DFT results

With r2SCAN, we obtain for Al2CuAsSe2 [I-4m2, tetragonal] a frequency of the strongest IR mode of 349 cm^-1, an IIR of the strongest band of 711 km/mol, a combined IR intensity of all vibrational modes of 1632 km/mol and a maximum polar LO phonon wavenumber of 408 cm^-1.
With r2SCAN and PBEsol+U, we obtain for CrScY2S6 [P21/c, monoclinic] a frequency of the strongest IR mode of 253 cm^-1, an IIR of the strongest band of 995 km/mol, a combined IR intensity of all vibrational modes of 6736 km/mol and a maximum polar LO phonon wavenumber of 377 cm^-1.
With r2SCAN+rVV10 and r2SCAN, we obtain for 1T-HfSe2 a frequency of the strongest IR mode of 105 cm^-1, an IIR of the strongest band of 1076 km/mol, a combined IR intensity of all vibrational modes of 1115 km/mol and a maximum polar LO phonon wavenumber of 231 cm^-1.
With r2SCAN, we obtain for Sc2CaO4 [Pnma, orthorhombic] a frequency of the strongest IR mode of 303 cm^-1, an IIR of the strongest band of 2242 km/mol, a combined IR intensity of all vibrational modes of 7049 km/mol and a maximum polar LO phonon wavenumber of 716 cm^-1.